First-principles data

cubic Zn3CdSe4 (P-43m, cubic)
functional: PBE
formation enthalpy: -0.67 eV per atom

tetragonal KNiFeAs2 (I-4m2, tetragonal)
functional: PBE
formation enthalpy: -0.36 eV per atom

Co2NiRhAg4Cu8 (P4mm)
functional: r2SCAN
remark: doubtful: it includes the strain energy of another functional's geometry
formation enthalpy: 0.20 eV per atom

HfZr3N4 (Pm-3m)
functional: PBEsol
formation enthalpy: -1.92 eV per atom